Crystal  Symmetry  Case  Theory  Remark  Result
α-quartz SiO₂  -  arsenic-for-oxygen substitution  HSE  not checked against measurements  ZPL (h⁺ capture at q = -1) 5.15 eV; lattice relaxation energy for hole capture by the -1 charge state 1.00 eV; mean phonon energy of the q → q + 1 hole-capture transition with q = -1 88 meV; lower bound to the Huang-Rhys S factor for hole capture at a centre in charge state -1 11.4; classical energy barrier for hole capture by multiphonon emission at charge -1 4.33 eV; peak emission energy E_em for hole capture at charge -1 (if radiative) 4.15 eV
α-Al2O3  R-3c  Nb on Al's site  HSE  -  zero-phonon transition energy for electron capture by the q = +2 defect 4.54 eV; d_FC (electron capture, initial charge state +2) 1.25 eV; mean energy of the phonons coupled to electron capture by a center of charge +2 99 meV; lower bound on the Huang–Rhys factor S for electron capture in charge state +2 12.6; classical electron capture barrier for charge state +2 2.17 eV; PL peak position for radiative electron capture by the +2 charge state 3.29 eV